Calculated properties

Compound & Space group & Theory & Lowest zone-centre optic mode frequency (negative when imaginary) [1/cm] & Average ε$_{∞}$ & Zero-frequency electronic refractive index (directional average) & Linear birefringence (e-ray index minus o-ray index) \\
\hline
tetragonal CaCdSi$_{2}$N$_{4}$ & I$\bar{4}$, tetragonal & DFT (r2SCAN) & 136.2 & 5.103 & 2.259 & -0.054 \\